Simulation summary

When BSc3Tl (Pm-3m, No. 221) is calculated with r²SCAN, the volume-specific absorption cross-section σ_abs/V of a small sphere in H₂O (400–700 nm) is 14 μm²/μm³ and the volume-specific absorption cross-section σ_abs/V of a small sphere in H₂O (700–1350 nm) is 6.3 μm²/μm³. We ran r²SCAN on CuGa2Y (Cmmm, No. 65) and found that its volume-specific absorption cross-section σ_abs/V of a small sphere in H₂O (400–700 nm) is 20 μm²/μm³ and its volume-specific absorption cross-section σ_abs/V of a small sphere in H₂O (700–1350 nm) is 7.4 μm²/μm³. We ran r²SCAN on DyFe2Ge2 (I4/mmm, No. 139) and found that its volume-specific absorption cross-section σ_abs/V of a small sphere in H₂O (400–700 nm) is 18 μm²/μm³ and its volume-specific absorption cross-section σ_abs/V of a small sphere in H₂O (700–1350 nm) is 5.7 μm²/μm³. We ran r²SCAN on Cu3GeSr2 (Fmmm, No. 69) and found that its volume-specific absorption cross-section σ_abs/V of a small sphere in H₂O (400–700 nm) is 31 μm²/μm³ and its volume-specific absorption cross-section σ_abs/V of a small sphere in H₂O (700–1350 nm) is 4.5 μm²/μm³.